DFT results

pristine molybdenum (110) substrate, C atom (bonded to 3 H and C; one of 2 alike) of intact adsorbed tricarbonyl(2,3-dimethylbutadiene)ruthenium, adsorbed at an areal density of 0.89/nm² | RPBE ΔSCF on r2SCAN+rVV10 geometries (remark: not checked against measurements; at best metastable, as a reacted form is lower; a charge-transfer final state, so the main line may lie higher) | core-level C 1s binding-energy shift (relative to C bonded to 3 H and C in gaseous Ru(dmbd)(CO)3, after adding the adsorbate-free surface's work function): -1.26 eV
HfO<sub>2</sub>(-111) (monoclinic, clean surface), C atom (bonded to H and 2 C; one of 3 alike) of intact adsorbed pyridine, adsorbed at an areal density of 0.76/nm² | PBEsol ΔSCF on r2SCAN+rVV10 geometries (remark: not checked against measurements) | core-level C 1s binding-energy shift (relative to C bonded to H and 2 C in gaseous pyridine, 1.39 and 1.39 Å from its heavy neighbours): 0.12 eV
F/a-SiO<sub>2</sub> at 4.1 F atoms nm⁻², C atom (in C3H6O; bonded to O and 2 C, and to O of the surface) of reacted acetone (inserted into a surface Si-O bond), adsorbed at an areal density of 0.69/nm² | HSE06 ΔSCF on r2SCAN+rVV10 geometries (remark: not checked against measurements; one small patch, and a learned potential made the glass; the surface is metastable, as it has a lower form; other products may be lower) | core-level C 1s binding-energy shift (relative to C bonded to O and 2 C in gaseous acetone): 0.78 eV
pristine ruthenium (0001) substrate, C atom (bonded to H, N and C, and to Ru of the surface; one of 2 alike) of intact adsorbed pyridine, adsorbed at an areal density of 0.99/nm² | RPBE ΔSCF on r2SCAN+rVV10 geometries (remark: not checked against measurements) | core-level C 1s binding-energy shift (relative to C bonded to H, N and C in gaseous pyridine, after adding the adsorbate-free surface's work function): -1.29 eV
α-Al2O3 (R-3c), C on Al's site next to C on O's site, charge +3, atom: C with 2 O at 1.48 to 1.51 Å, 1 C at 1.49 Å and 1 Al at 2.16 Å, part of the defect | HSE06 ΔSCF on r2SCAN geometries (remark: such values missed their lab check) | C 1s core-level binding energy shift relative to substitutional C on the Al site in charge state +1: -3.82 eV
H-terminated Si(111) (one H per top-layer Si atom), C atom (in C5H3F6O2; bonded to H and 2 C) of reacted hexafluoroacetylacetone (enol) (turned into C5H3F6O2 (with H from the slab, on Si)), adsorbed at an areal density of 0.87/nm² | PBEsol ΔSCF on r2SCAN+rVV10 geometries (remark: not checked against measurements; other products may be lower) | C 1s core-level shift relative to C bonded to H and 2 C in gas-phase Hhfac: -2.36 eV
pristine iridium (111) substrate, C atom (in C2H6Ga; bonded to 3 H and Ga; one of 2 alike) of the adsorbed product of the step GaMe3 → GaMe2* + Me*, adsorbed at an areal density of 0.98/nm² | r2SCAN ΔSCF on r2SCAN+rVV10 geometries (remark: not checked against measurements; the product may have lower forms) | C 1s core-level shift (CLS) referenced to C with 3 H and one Ga as bonded neighbors in the free TMGa molecule, corrected by adding the work function of the adsorbate-free surface: -1.37 eV | initial-state part of the C 1s shift (relative to C bonded to 3 H and Ga in gaseous GaMe3, after adding the adsorbate-free surface's work function): 1.13 eV | final-state (screening) part of the C 1s shift (relative to C bonded to 3 H and Ga in gaseous GaMe3, after adding the adsorbate-free surface's work function): -2.50 eV
bare Cu(111), C atom (in C4H13AlN; bonded to 3 H and N; one of 2 alike) of reacted AlH3(NEtMe2) (split into C4H13AlN (on Cu) and H (on Cu)), coverage 1.14 per nm² | r2SCAN ΔSCF on r2SCAN+rVV10 geometries (remark: not checked against measurements; other products may be lower; the hole is probably overscreened in this small cell) | core-level C 1s binding-energy shift (relative to C bonded to 3 H and N in gaseous AlH3(NEtMe2), after adding the adsorbate-free surface's work function): -0.45 eV | final-state (screening) part of the C 1s shift (relative to C bonded to 3 H and N in gaseous AlH3(NEtMe2), after adding the adsorbate-free surface's work function): -1.74 eV
clean AlN(10-10), C atom (bonded to H, 2 C and Mg; one of 4 alike) of intact adsorbed MgCp2, adsorbed at an areal density of 1.08/nm² | HSE06 ΔSCF on r2SCAN+rVV10 geometries (remark: not checked against measurements; partly dissociated, with a bond stretched by over 18%) | C 1s core-level shift (CLS) referenced to the C atom with H, 2 C and Mg neighbors in an isolated MgCp2 molecule: -0.12 eV